Pr$_3$ReO$_8$ (P2$_1$/c)
functional: DFT (r2SCAN)
elastic constant (C44): 67.9 GPa
elastic constant (C55): 44.9 GPa
elastic constant (C66): 62.4 GPa
elastic constant (C15): 21.9 GPa
elastic constant (C25): 3.7 GPa
elastic constant (C35): -0.6 GPa

BaBi2Al4O12 (I4/m)
functional: DFT (r2SCAN)
calculated least direct gap: 2.31 eV
calculated band gap with spin-orbit coupling: 2.34 eV

TlAlSn$_2$F$_8$ (P-1)
functional: DFT (r2SCAN)
volume: 16.1 Å³/atom

CaPtGe$_3$ (I4mm)
functional: DFT (r2SCAN)
bulk modulus: 93 GPa

ordered Mo$_3$Ge$_{0.5}$Si$_{0.5}$ (Pm-3)
functional: DFT (r2SCAN)
formation energy: -0.24 eV/atom

Rb$_4$OBrCl (Cmcm)
functional: r2SCAN+rVV10
mean Bader basin volume (Rb): 29.1 Å³
mean Bader basin volume (O): 19.0 Å³
mean Bader basin volume (Br): 48.7 Å³
mean Bader basin volume (Cl): 43.3 Å³

TaPNCl$_7$ (P2$_1$/c)
functional: r2SCAN+rVV10
electron mass (along b): 14 m_e
electron mass (at 8° from a): 30 m_e

La$_2$PBr$_2$ (P-3m1)
functional: r2SCAN+rVV10
mean Bader basin volume (La): 22.9 Å³
mean Bader basin volume (P): 32.1 Å³
mean Bader basin volume (Br): 39.1 Å³

Ba$_2$HgAsP (Cmc2$_1$)
functional: r2SCAN+rVV10
mean Bader basin volume (Ba): 28.9 Å³
mean Bader basin volume (Hg): 27.3 Å³
mean Bader basin volume (As): 36.0 Å³
mean Bader basin volume (P): 34.8 Å³

La$_3$Pd$_2$PtIn$_3$ (P-62m)
functional: DFT (r2SCAN)
plasma frequency: 3.11 eV
rms Fermi velocity: 3.02 ×10⁵ m/s
resistivity times mean free path: 18.7 ×10⁻¹⁶ Ω m²
lowest plasma frequency: 2.77 eV
highest plasma frequency: 3.70 eV
resistivity times mean free path along best axis: 12.1 ×10⁻¹⁶ Ω m²

Pt$_8$Al$_2$Si (C2/m)
functional: DFT (r2SCAN)
bulk modulus: 210 GPa

LaFeSi$_2$ (Pnma)
functional: DFT (r2SCAN)
electrons per atom (filled shells, Si 3p): 2.9
band centre from the Fermi level (filled shells, Si 3p): -3.32 eV